Simulation summary

rev-vdW-DF2 gives the reaction cyclo[CH(O)CHCHCHCHCH]* → cyclo[CCHCH(O)CHCHCH]* + H* on W(110) a C-H distance in the transition state (breaking bond) of 1.57 Å, a magnitude of the transition state's imaginary frequency (rigid slab) of 1129 cm-1, a net Bader charge on the adsorbate in the transition state of -2.00 e and a zero-point correction to the forward barrier of -0.16 eV. LAK ΔSCF on r²SCAN geometries predicts that an In atom (with a share of the trapped electrons; neighbours O at 2.15, 2.20, 2.31 and 2.61 Å; nearest metal In at 2.87 Å; 5.34 Å from the defect) at interstitial H (charge -1; as a hydroxyl; nearest metals Ga at 2.4 Å, Zn at 2.5 Å, In at 2.6 Å, Zn at 2.8 Å and Zn at 2.8 Å) in amorphous In-Ga-Zn-O (In:Ga:Zn = 1:3:2) (remark: not checked against measurements; a learned potential made the glass; metals trap two of the electrons, and in HSE06 such forms are almost never as stable as charge +1; without the cell's charged background, about 0.2 eV higher per unit of positive charge) has a core-level In 3d binding-energy shift (relative to its element's mean in the defect-free film) of 0.00 eV. r²SCAN ΔSCF on r²SCAN+rVV10 geometries predicts that an I atom (bonded to Ti, and to 3 Ru of the surface; one of 2 alike) of intact adsorbed TiI4 on bare Ru(0001) surface (coverage 0.99 per nm²) (remark: not checked against measurements; partly dissociated, with a bond stretched by over 18%; at best metastable, as a reacted form is lower) has a core-level I 3d5/2 binding-energy shift (relative to I bonded to Ti in gaseous titanium tetraiodide, after adding the adsorbate-free surface's work function) of -1.00 eV, an initial-state part of the I 3d5/2 shift (relative to I bonded to Ti in gaseous titanium tetraiodide, after adding the adsorbate-free surface's work function) of 1.38 eV and a final-state (screening) part of the I 3d5/2 shift (relative to I bonded to Ti in gaseous titanium tetraiodide, after adding the adsorbate-free surface's work function) of -2.38 eV. transition-state theory on RPBE with PBEsol's prefactor predicts that a stepped Nb(110) surface with a single Mg adatom at a close-packed step (remark: the same calculation in r2SCAN+rVV10 missed its lab check on barriers; the slab's magnetism may be an artefact) has a rate per path of descending the step by a hop (25 °C) of 55000 s⁻¹, a rate per path of descending the step by a hop (100 °C) of 1.9e+06 s⁻¹, a rate per path of descending the step by a hop (250 °C) of 1.1e+08 s⁻¹ and a rate per path of descending the step by a hop (400 °C) of 1.1e+09 s⁻¹. harmonic transition-state theory on RPBE//rev-vdW-DF2 gives the bond scission step AlH(CH$_{3}$)$_{2}$* → Al(CH$_{3}$)$_{2}$* + H* on the Al/Sc-terminated (111) facet of Al$_{3}$Sc at an initial coverage of 8.6 Br* per nm² (1.16 nm² cell) (remark: the saddle has no imaginary mode on a rigid slab; any barrier to entering the layer is left out) a log10 of the reaction probability per collision from the gas (300 °C, if the layer doesn't block it) of -8.5. r²SCAN+rVV10 predicts that the reaction NH2* → NH* + H* (decomposition of an adsorbed fragment; the group's H moves to a surface N atom that is three or more bonds from its site, and its N atom bonds to a surface In atom that is two bonds from its site) at two bonded surface atoms (In-NH2 and N-H) on otherwise clean InN(11-20) (1.40 nm² cell) has a H-N distance at the transition state (a bond that the reaction forms) of 1.22 Å, a N-In distance at the transition state (a bond that the reaction forms) of 2.34 Å, a N-H distance at the transition state (a bond that the reaction breaks) of 1.39 Å and a lower bound on the transition state's imaginary frequency of 1235 cm-1. RPBE on rescaled r²SCAN geometries predicts that the Ir_Cu + C_i defect complex in cubic Cu in Fm-3m (108-site supercell, 4.08 Å apart, sharing 1 host neighbour, C beside 6 Cu) (remark: not checked against measurements; may not be converged with the k-mesh) has a binding energy (positive if they attract) of 0.016 eV. rev-vdW-DF2 predicts that the band of the bend of GeH bonded to three Si (2 modes per cell) at the reacting site after the step O-H* + SiMe3(NMe2) → O-SiMe3* + HNMe2 on Si0.5Ge0.5(100), with OH on each dimer's Si and H on its Ge, on alternate sides of the row (1.2 nm² cell) (remark: not checked against measurements; one random arrangement of the alloy; the product may have lower forms) has an infrared intensity (per cell, field normal to the surface) of 0.9 km/mol. ωB97M-V/C-PCM//B3LYP-D4 predicts that the aqueous cleavage of the Ga-O bond of Ga(OH)2(H2O)-OZn(OH)(H2O)2 (a cluster model of an oxide of In, Ga, Zn or Sn, such as IGZO or ITO) by water (3 further explicit waters, in pure water, hydrolysis) (remark: this method missed its lab check; the change with temperature is unreliable; the metal has fewer neighbors than in many solids, so may react far more easily than its film; the metal may hold too few waters; ωB97M-V's barriers on metals are below measured ones; forms with a further bridge, which can be much lower, were left out) has a log10 of the Eyring rate per bond in s⁻¹ (80 °C, in pure water) of 8.0 and a log10 of the Eyring rate per bond in s⁻¹ (160 °C, in pure water) of 7.8. optB88-vdW//rev-vdW-DF2 predicts that the reaction Al(CH3)3* → Al(CH3)2* + CH3* on Al-terminated RuAl(100) precovered with 3.1 (Cp) per nm² (1.61 nm² cell) (remark: the same calculation in rev-vdW-DF2 missed its lab check on clean surfaces' barriers; the barrier may be far too high, as the path may not begin at the reactant's lowest pose; it binds differently on the clean surface; the clean surface's cell may differ in width) has an energy of the transition state less that on the clean surface, both relative to the gas of 1.41 eV. r²SCAN+rVV10 predicts that a slab model of the orthorhombic Pca21 ZrO$_{2}$ (111) surface (free-standing, 6 cation layers) (polar axis c, 1×2 cell, with 2 × (OH⁻ added on the positive face and H⁺ added on the negative face), doped with 2 Al for Zr and 1 O vacancy per 92 Å² cell, dopants in the outermost cation layer at the polarization's negative face) (remark: not checked against measurements; includes a lasting rearrangement of the host) has a solution energy (taking up corundum and giving off monoclinic ZrO2) of 0.585 eV per Al. DD-PBE0 on HSE06 geometries predicts that N on O's site next to Sc on Hf's site in monoclinic HfO2 in P21/c (charge -1, spin 1/2, on the O site with 4 Hf at a mean 2.20 Å, about C1 symmetry, nucleus: Sc with 6 O at 2.02 to 2.24 Å and 1 N at 2.53 Å, part of the defect, 2.53 Å from the atom with the most spin) (remark: transition-metal guests' couplings missed their lab check; this charge is never the stable one) has an isotropic ⁴⁵Sc hyperfine coupling a of 1.77 MHz and an axial ⁴⁵Sc hyperfine coupling b (A∥ = a + 2b) of 6.39 MHz. r²SCAN+rVV10 predicts that monoclinic P21/c HfO$_{2}$ co-doped with Y (3.12%) and V (3.12%) on the cation sublattice (stress-free, one quasi-random Hf30YVO64 cell) has a mean Born effective charge of Y of 3.97 e, a mean Born effective charge of Hf of 5.16 e, a mean Born effective charge of V of 5.37 e and a mean Born effective charge of O of -2.57 e. HISS + one-dimensional multiphonon theory with HSE06 coupling predicts that a titanium-on-silicon substitution in orthorhombic Si$_{2}$N$_{2}$O in Cmc2$_{1}$ (net spin 0 μB at charge 0 and 1 μB at charge -1) (remark: such values missed their lab check badly, and real capture can be far faster) has a direct multiphonon capture cross-section at 300 K (electron capture at charge 0) of 2.3e-23 cm². optB86b-vdW on r²SCAN geometries predicts that lanthanum diffusion via vacancies in orthorhombic ZrSi$_{2}$ in Cmcm (on Si's site, paired with a vacancy of Si, axes c < a < b) (remark: not checked against measurements; activation energies built on it missed their lab check) has a migration barrier (along [100]) of 2.17 eV, a upper bound on the migration barrier (within the (010) plane) of 2.30 eV and a upper bound on the migration barrier (in all three dimensions) of 3.62 eV. HSE06 on r²SCAN geometries predicts that Zn_i at the P core of the Lomer edge dislocation in cubic GaP in F-43m (Burgers vector 1/2⟨110⟩, line along ⟨110⟩, glide plane (001), core structure: 5/7 ring, one defect per 15.4 Å of line) (remark: not checked against measurements; the crystal between the cell's cores is strongly sheared) has a most stable charge state (at the core, Fermi level at mid-gap) of 0.00 e, a most stable charge state (in the bulk, Fermi level at mid-gap) of 2 e, a transition level above the bulk valence band (+2/0, at the core) of 0.42 eV, a transition level above the bulk valence band (0/-2, at the core) of 1.17 eV and a transition level above the bulk valence band (+2/0, in the bulk) of 1.26 eV. r²SCAN+rVV10 predicts that the (10-11) surface of hexagonal (P-3m1) La2O3 (bare, lowest termination found) (remark: not checked against measurements) has a surface energy of 1.50 J/m². HSE06 predicts that a tungsten-on-lanthanum substitution in rhombohedral LaAlO$_{3}$ in R-3c (remark: spin-orbit coupling matters here, and is left out; less sure for a partly filled d or f shell; r2SCAN misplaces the host's 4f levels; the host's gap may be too narrow) has a transition level above valence band (+3/+1) of 2.53 eV, a transition level below conduction band (+3/+1) of 2.95 eV, a transition level above valence band (+1/0) of 3.91 eV, a transition level below conduction band (+1/0) of 1.57 eV, a transition level above valence band (0/-1) of 4.88 eV and a transition level below conduction band (0/-1) of 0.60 eV. ωB97M-V//r²SCAN+rVV10 predicts that the reaction YCl* + F* + SiCl4(g) → YCl2* + SiFCl3(g) at the added Y atom (originally bonded to 6 F) on YF3(010) with one added YF3 unit (1.66 nm² cell) (remark: not checked against measurements) has a reaction energy of the ligand's uptake of -0.21 eV. RPBE gives B transport along the coincidence interface of Rh(111) with SiO$_{2}$(0001) (α-quartz, O-terminated) (matched at 13:4 surface cells, rotated by 13.9°, SiO2 strained by -1.5% and -1.5%) (remark: the same calculation in r2SCAN missed its lab check; an idealized interface) an energy of the substitutional B above the most stable state of B there of 0.00 eV. HISS predicts that a selenium-on-oxygen substitution in beta-Ga$_{2}$O$_{3}$ in C2/m (on the O site with 3 Ga neighbours at a mean 1.91 Å, net spin 1 μB at charge +1 and 0 μB at charge 0) (remark: one charge is never the lowest (negative U); this method missed its lab check) has a transition level above valence band (+1/0) of 1.99 eV and a transition level below conduction band (+1/0) of 3.40 eV. HSE06 ΔSCF on r²SCAN+rVV10 geometries gives a C atom (bonded to H and 2 C, and to Ge of the surface) of intact adsorbed RuCp2 on bare Ge(100) p(2×2) surface with tilted dimers (coverage 0.78 per nm²) (remark: not checked against measurements; partly dissociated, with a bond stretched by over 18%) a core-level C 1s binding-energy shift (relative to C bonded to H, 2 C and Ru in gaseous RuCp2) of -1.17 eV. ωB97M-V/C-PCM//B3LYP-D4 gives HF/HCl attack on the Si–O bond of Si(NH$_{2}$)$_{3}$–OSiH$_{3}$ (SiON cluster model) in water (3 further explicit waters, etchant at 1 mol/L, its parts already together, an alternative to the lowest path found, associative path) (remark: this method missed its lab check) a Gibbs energy barrier at 25 °C (largest rise from the reactants or any minimum reached first) of 95.4 kJ/mol. ωB97M-V//r²SCAN+rVV10 gives the reaction Ca* + 2 F* + Zn(C2H5)2(g) → Ca vacancy + CaF(C2H5)(g) + ZnF(C2H5)(g) at a top Ca atom (originally bonded to 7 F) on CaF$_{2}$ surface with (111) orientation (1.52 nm² cell) (remark: r2SCAN+rVV10 missed its lab check on which materials etch) an overall reaction energy per atom removed of 8.26 eV. HSEsol gives a gallium–hydrogen defect pair (Ga$_{Si}$–H$_{i}$) in alpha-quartz SiO$_{2}$ (in its lowest form at each charge) (remark: not checked against measurements) a transition level above valence band (+1/0) of 0.18 eV, a pressure coefficient of the transition level's height above the valence band (+1/0) of 20 meV/GPa and a pressure coefficient of the transition level's depth below the conduction band (+1/0) of 84 meV/GPa. r²SCAN+rVV10 gives the reaction Si-C + H2S → Si-SH + H-C of one molecule with one Si-C bond in organosilicate glass (SiCOH) with 25% of its bridges as Si-CH$_{2}$-Si (Si$_{32}$C$_{16}$O$_{48}$H$_{32}$ model) (at one 1.84 Å bond picked as typical, with the attacked Si bonded to 3 O and 1 C, and the leaving C to 2 H and 2 Si at angles of 110°, 110° and 110° to the bond) (remark: this method missed its lab check on reaction energies; the glass is a bond-switching model) a reaction energy (from the free gas and the empty glass, negative if favourable) of 0.72 eV. RPBE predicts that a Rh adatom on Au(100) (remark: the same calculation in r2SCAN+rVV10 missed its lab check on metal adatoms; the adatom is metastable, as it's lower once it enters or rearranges the surface; functionals disagree on its spin) has an adsorption energy from the free atom (negative if bound) of -3.280 eV. HISS gives H at an interstitial site near the interface between (001)-oriented bixbyite In$_{2}$O$_{3}$ and an amorphous Al$_{2}$O$_{3}$ overlayer (2.3 Å into the bixbyite In2O3 from interface 1, bonded to 1 O at charge +1, bonded to 2 In at charge -1, Fermi level at the VBM of bixbyite In2O3, against H2 molecules) (remark: one site in one model; not checked against measurements) a formation energy (charge +1) of -3.43 eV and a formation energy (charge 0) of 2.69 eV. HSE06 predicts that an oxygen–oxygen defect pair (O$_{N}$–O$_{N}$) in h-BN (at the measured lattice, charge -1, spin 1/2, about C1 symmetry, nucleus: B with 1 O at 1.40 Å and 2 N at 1.46 to 1.50 Å, 2.14 Å from the atom with the most spin) (remark: in a test radical the isotropic part was over 25% off the all-electron value) has an isotropic ¹¹B hyperfine coupling a of 4.90 MHz and an axial ¹¹B hyperfine coupling b (A∥ = a + 2b) of 6.85 MHz. ωB97M-V/C-PCM//B3LYP-D4 predicts that the hydrolysis of the Si–Br bond in Si(SiH$_{3}$)$_{3}$–Br (a cluster model of halogen-etched silicon) in aqueous solution (6 further explicit waters, in pure water, associative path) (remark: this method missed its lab check; the change with temperature is unreliable; rough, as its top isn't a saddle) has a log10 of the Eyring rate per bond in s⁻¹ (80 °C, in pure water) of 7.2 and a log10 of the Eyring rate per bond in s⁻¹ (160 °C, in pure water) of 6.8. rev-vdW-DF2 predicts that an ordered monolayer of the amine C18H39N (R-NH2 → RNH2*, R = octadecyl) on bare AlN(10-10) (2.59 molecules per nm², 2 per cell) (remark: protons moved, so the layer isn't quite the equation's product) has a number of gauche bonds in the tails of 0 per cell, a mean number of bonds to the surface of 1.5 per molecule and a mean bond length from the molecule's N to the surface's Al of 1.99 Å. harmonic transition-state theory on RPBE//rev-vdW-DF2 predicts that the reaction Ir(acac)(CO)2* → Ir(acac)(CO)* + CO* on Ir(111) precovered with 15.5 Zn per nm² (1.61 nm² cell, acac: acetylacetonate) (remark: may be too fast, as any rise to the separated fragments isn't counted) has a log10 of the reaction probability per collision from the gas (300 °C) of -21.2.